Computed values

Task: estimate the r²SCAN result for Sn3Se3S in P21/m (remark: the crystal is unstable).
Answer: reaction energy for release of solid selenium -0.11 eV per Se atom